A Sn_Ga center (next to 1 Ga and 3 Ir) in Ga3IrSc3 (C2/m, no. 12) (1 in every 18 substituted) was studied in PBEsol, where its energy of substitution equals 0.4 eV.
Within r2SCAN, Cu substituting for Ag (site 2 of 2) in AgAl5 (P3m1) (1 in 8) is found to have an energy of substitution of -0.1 eV.
Y substituting for Bi (6-fold site) in pilsenite (Bi4Te3) (R-3m) (1 in 16) was studied in r2SCAN, where its energy of substitution equals -3.3 eV.
Y substituting for Ca in CaPd2Ga3 (P6/mmm) (1 in 6) was studied in r2SCAN, where its energy of substitution equals -0.6 eV.
A Pd_Cu center in CuGa2V (P4/mmm, no. 123) (1 in every 8 substituted) was studied in r2SCAN, where its energy of substitution equals -0.5 eV.
A Sr_Ti center in LiNbO3-type magnesium metatitanate (R3c, no. 161) (1 in every 8 substituted) was studied in rMS-RPBEl (remark: doubtful: it includes the strain energy of another functional's geometry), where its energy of substitution equals 6.8 eV.
A Cu_Al center in hcp aluminum (P6_3/mmc, no. 194) (1 in every 36 substituted) was studied in PBEsol, where its energy of substitution equals 0.0 eV.
Within HSE06, a Cd_Zn center (14-fold site) in Cu2NbZn3 (P4/mmm, no. 123) (1 in every 12 substituted) is found to have an energy of substitution of 0.4 eV.